{"formula": "Mn2GeO4", "sg": "Pbam", "xc": "hybrid DFT (HSE06)", "largest sphere-integrated Mn moment magnitude [Bohr magnetons]": 4.20}
{"formula": "Sc3ZrC2Sb2", "sg": "No. 156", "xc": "DFT (r2SCAN)", "N(E_F) including spin-orbit coupling [per eV per atom]": 0.52}
{"formula": "Pt2ScO6", "sg": "P-31m", "xc": "DFT (r2SCAN)", "real part of the relative permittivity at 633 nm": 6.1, "absorptive part ε_2 of the complex permittivity for 633 nm light": 0.95}
{"formula": "VGa", "sg": "No. 123", "xc": "DFT (r2SCAN)", "EFG V_zz (V) [×10²¹ V/m²]": 1.91, "vanadium electric field gradient (EFG) asymmetry parameter": 0.00, "magnitude of e²qQ/h at the V site [MHz]": 2.40, "max. NQR freq. (V) [MHz]": 0.514, "EFG V_zz (Ga) [×10²¹ V/m²]": -6.87, "gallium electric field gradient (EFG) asymmetry parameter": 0.00}